Calculations on a boron-for-aluminum substitution paired with an aluminum vacancy in AlN (charge -2, spin 1/2, about C1 symmetry, nucleus: Al with 4 N at 1.88 to 1.94 Å, 1.94 Å from the atom with the most spin) with HSE yield a ²⁷Al quadrupolar coupling constant of 5.40 MHz, an EFG asymmetry parameter η of 0.40, a spin-up minus spin-down electron count in the atom's Voronoi cell of 0.000 electrons, a s contribution to the site's PAW-sphere spin magnetisation of -0.003 electrons, a p-orbital spin population in the atom's PAW sphere of -0.005 electrons and a d-orbital spin population in the atom's PAW sphere of 0.003 electrons. With DD-PBE0 on HSE06 geometries, we obtain for interstitial iron in α-Al2O3 (charge -1, spin 1/2, about C1 symmetry, nucleus: Al with 4 O at 1.79 to 2.04 Å and 1 Fe at 2.16 Å, 2.16 Å from the atom with the most spin) (remark: this charge is never the stable one) a ²⁷Al quadrupolar coupling constant of -15.2 MHz and a spin-up minus spin-down electron count in the atom's Voronoi cell of -0.109 electrons.